With GFN1-xTB (tight binding), we obtain for α-Si3N4 (+3.6% [0001]/[1-100] shear strain) an electron effective mass of 0.90 electron masses. As measured, Si3N4 (amorphous) has an electron mass of 0.5 m_e (film, approximate value).